Computed values

Cd2MgWO6 (P21/c) | WC | calculated band gap Eg 2.49 eV
CuZnInSe3 (Cm) | MACE-MPA-0+D3(BJ) (machine-learned potential) | heat of formation -0.49 eV per atom